Within r2SCAN, an arsenic atom occupying an oxygen lattice site (site 2 of 2) in LiC₂HO₂ in P1̄ (1 out of 16) is found to have a substitution energy of 5.6 eV.

Within MS-B86bl, a cobalt atom occupying a chromium lattice site in B₄CrTa in P6/mmm (1 out of 4) (remark: doubtful: it includes the strain energy of another functional's geometry) is found to have a substitution energy of 1.0 eV.

Within r2SCAN, a germanium atom occupying a silicon lattice site in PPd₄Si in Fddd (1 out of 4) is found to have a substitution energy of 0.5 eV.

Within PET-OMat-S (machine-learned potential), a niobium atom occupying a vanadium lattice site (next to 2 Ru and 6 V) in RuV₈ in I4/mmm (1 out of 24) is found to have a substitution energy of 0.4 eV.

A chlorine atom occupying an oxygen lattice site (site 3 of 3) in CaNb₃O₆ in Immm (1 out of 24) was studied in HSE06, where its substitution energy equals 4.4 eV.

Within r²SCAN+SOC, an indium atom occupying a gold lattice site in AuNiY in P2₁/c (1 out of 8) (remark: doubtful: it includes the strain energy of another functional's geometry) is found to have a substitution energy of 0.4 eV.

Within r²SCAN+SOC, a tungsten atom occupying a niobium lattice site (site 3 of 4) in ordered Ta₀.₃₇₅Nb₀.₆₂₅P in Amm2 (1 out of 10) is found to have a substitution energy of 1.3 eV.

Within PET-OMat-S (machine-learned potential), a palladium atom occupying a lead lattice site in galena (PbS) (1 out of 16) is found to have a substitution energy of 2.1 eV.

Y substituting for Zr in Hf6Zr2Mn in P-62m (1 in 6) was studied in MACE-MPA-0 (machine-learned potential), where its substitution energy equals 0.4 eV.

Si substituting for Ga in LaGa in C2/c (1 in 14) was studied in PET-OMat-S (machine-learned potential), where its substitution energy equals -0.4 eV.

Ni substituting for Al (next to 3 P and 1 Sb) in Ga3AlP3Sb in P3m1 (1 in 6) was studied in r²SCAN+rVV10, where its substitution energy equals 1.6 eV.

Within PBEsol, an iridium atom occupying a platinum lattice site in L12 Ni₃Pt (1 out of 8) is found to have a substitution energy of 0.4 eV.

A palladium atom occupying a lithium lattice site in ferroelectric LiNbO₃ in R3c (1 out of 14) was studied in WC (remark: doubtful: it includes the strain energy of another functional's geometry), where its substitution energy equals 5.3 eV.

A nitrogen atom occupying a phosphorus lattice site in ordered InP₀.₄As₀.₆ in C2 (1 out of 6) was studied in PBEsol, where its substitution energy equals 1.1 eV.

A lutetium atom occupying a lanthanum lattice site (12-fold site) in Cu₃La₃Pd in C2 (1 out of 15) was studied in r²SCAN+D3(BJ)-ATM, where its substitution energy equals 0.2 eV.

A germanium atom occupying a gallium lattice site in As₃Ga₂In₃Sb₂ in F222 (1 out of 6) was studied in r²SCAN+rVV10 (remark: doubtful: it includes the strain energy of another functional's geometry), where its substitution energy equals 1.2 eV.